DFT results

When C substituting for B in Mn2Co21B6 (Fm-3m) (1 in 6) is calculated with DFT (r2SCAN), the lattice constant a is 10.40 Å, the mean distance from the doped site to its 8 nearest neighbours is 2.039 Å and the change in volume per atom is -0.204 %. We ran hybrid DFT (HSE06) on tetragonal Pd6ZnSi(100) (#139) (thickness t = 8.1 Å) (remark: doubtful: it includes the strain energy of another functional's geometry) and found that its surface energy is 1.27 J/m2. We ran hybrid DFT (HSE06) on MoSi2-type Au2Al(101) (thickness t = 12.4 Å) (remark: doubtful: it includes the strain energy of another functional's geometry) and found that its surface energy is 1.20 J/m2. When tetragonal ScCo4Al8 (#139) is calculated with DFT (LDA), the density of states within about 0.4 eV of the Fermi level is 0.709 states/eV per atom. We ran DFT-PBEsol on rhombohedral La2PtAl3 (#166) and found that its density of states within about 0.4 eV of the Fermi level is 0.587 states/eV per atom. We ran DFT (r2SCAN) on tetragonal MoPt3Cu2(101) (#123) (thickness t = 10.7 Å) and found that its density of states within about 0.2 eV of the Fermi level is 0.643 states/eV per atom. We ran DFT-PBEsol on a sheet of Bi2Sb2S3Se3 (Pmc21) (2 layers) and found that its electron effective mass is 0.24 m_e. We ran DFT-PBEsol on tetragonal Mg2LaZn4(100) (#139) (thickness t = 6.9 Å) and found that its surface energy is 1.16 J/m2. When a neutral gold self-interstitial in cubic Au4In7Bi (#215) (relative to the pure elements, supercell of 24 atoms) is calculated with MACE-MPA-0 (machine-learned potential), the formation energy is 0.54 eV. When a neutral Mn vacancy in Rb2NaMnH6 (P-3m1) (60-atom cell) is calculated with HISS (remark: doubtful: differences from other cells or methods may come from unequal k-meshes, smearings or other settings), the largest spin moment on one atom is 2.713 μB. We ran hybrid DFT (HSE06) on tetragonal CoNbGe2(101) (#129) (thickness t = 13.5 Å) and found that its work function is 4.75 eV. We ran DFT (r2SCAN) on trigonal Ca2PbBr6 (#162) and found that its volume is 34.2 Å³/atom. We ran BEEF-vdW on orthorhombic Mg5Sb(100) (#65) (thickness t = 11.1 Å) and found that its work function is 3.86 eV. We ran DFT (r2SCAN) on orthorhombic KTl2AgH4 (#44) and found that its formation energy is 0.12 eV/atom. We ran rSCAN on a nanosheet of rhombohedral ordered GaSe0.5S0.5 (#160) (N = 2 layers) (remark: doubtful) and found that its ionization potential is 5.77 eV. When the (110) surface of Ti3TaCoAl5 (P4mm) (7.9 Å film) is calculated with DFT (r2SCAN), the surface energy is 1.88 J/m2. We ran DFT-PBEsol on a neutral Co vacancy (site 1 of 4) in Ti3NbCo8 (Cm) (36-atom cell, from the pure elements) and found that its formation energy is 1.97 eV. When a neutral silicon vacancy in orthorhombic MgZnSiO4 (#26) (relative to the pure elements, supercell of 28 atoms) is calculated with DFT (r2SCAN), the formation energy is 13.73 eV. We ran DFT-PBEsol on Hf5Pd3 (P4/mmm) (remark: without LO-TO splitting) and found that its highest zone-center phonon is 163 cm-1. When tetragonal HfSb2(101) (#140) (thickness t = 9.0 Å) is calculated with optB88-vdW, the density of states within about 0.2 eV of the Fermi level is 0.398 states/eV per atom. When tetragonal YNiSiN (#129) is calculated with r²SCAN+rVV10, the density of states within about 0.2 eV of the Fermi level is 0.356 states/eV per atom. When monoclinic Na2ScCrSe4 (#10) is calculated with DFT (r2SCAN), the largest spin moment on one atom is 3.090 μB. We ran DFT (r2SCAN) on the (11-20) surface of Cd3ZnS4 (R3m) (4.0 Å film) and found that its electron affinity is 3.65 eV. We ran DFT (r2SCAN) on monoclinic Be2HgZnSe4(010) (#8) (thickness t = 5.8 Å) and found that its electron affinity is 3.84 eV. We ran DFT-PBEsol on tetragonal Ta3Ni4(100) (#139) (thickness t = 4.7 Å) and found that its work function is 4.23 eV. When tetragonal MgHfSb(001) (#129) (thickness t = 7.3 Å) is calculated with PBEsol+SOC (remark: doubtful), the work function is 3.82 eV. We ran DFT-PBEsol on a bismuth dopant on a germanium site (site 6 of 6) in monoclinic SnSi6CGe6 (#8) (site fraction 1/18) and found that its density of states within about 0.4 eV of the Fermi level is 0.112 states/eV per atom. When monoclinic Pt6Ni2Al (#12) is calculated with PET-OMat-S (machine-learned potential), the bulk modulus is 216 GPa. We ran DFT-PBEsol on L21 MnCo2Al(110) (thickness t = 4.0 Å) (remark: doubtful) and found that its magnetic moment is 0.93 μB/atom. When the (100) surface of YAgS2 (C2) (13.3 Å film) is calculated with DFT (LDA), the electron affinity is 4.53 eV. We ran hybrid DFT (HSE06) on a gallium dopant on a tantalum site (site 2 of 2) in 4Hb-TaSe2 (site fraction 1/12) and found that its density of states within about 0.4 eV of the Fermi level is 0.441 states/eV per atom. We ran DFT-PBEsol on a neutral yttrium vacancy (next to 2 Bi, 1 Si and 3 Te) in rhombohedral Y8SiBi3Te4 (#166) (32-site supercell) and found that its density of states within about 0.4 eV of the Fermi level is 0.295 states/eV per atom.